Simulation summary

1. Sr₂Mn₂O₅ in No. 123, no spin: LAK (remark: doubtful: it includes the strain energy of another functional's geometry) energy referenced to the solution from a ferromagnetic initial guess 2368 meV per Mn atom